[RPBE//rev-vdW-DF2] H-elimination step cyclo[C(CH2CH2)CHCHCHCH]* → cyclo[C(CHCH2)CHCHCHCH]* + H* on a RuAl(110) slab with Al/Ru termination (remark: not checked against measurements): ΔEr (each adsorbed species calculated separately) = -0.57 eV